compound & space group & case & method & remark & magnetization M [Bohr magnetons per atom] & measured \\
\hline
CaF6Re & R-3m & - & DD-RSH-CAM & - & 0.38 & - \\
Co2IrPt2 & P4/n & - & PBEsol & doubtful: two programs disagree under PBEsol & 0.76 & - \\
HfSe8V2Zr & P2/m & at 3 gigapascals & rev-vdW-DF2 & - & 0.17 & - \\
CuCr2S4 & I41/amd & -2% biaxial strain in the (001) plane & optB88-vdW & - & 0.72 & unstrained CuCr2S4 (normal spinel, Fd-3m): saturation moment per atom = 0.654 μB \\
Pd9Ni2Au & P4/mmm & at 3 GPa & r2SCAN & - & 0.39 & - \\
MnSe & P-3m1 & +2% biaxial strain in the (0001) plane, other dimensions held & r2SCAN & - & 0.00 & - \\
FeLa2Rh4Sb3 & P-4m2 & - & r2SCAN & - & 0.28 & - \\
Fe2Co5Zn & I4/mmm & - & PBEsol & - & 1.65 & - \\
MgNi2O3 & C2/m & - & vdW-DF-cx & - & 0.53 & - \\
F6MnTl & R-3 & - & HSE06 & - & 0.50 & - \\
LaO8RuSr3Zn & Amm2 & biaxial ε∥ = +1.6%, (100) plane & r2SCAN & - & 0.21 & - \\
RbLiIrF6 & P312 & - & PBEsol & - & 0.11 & - \\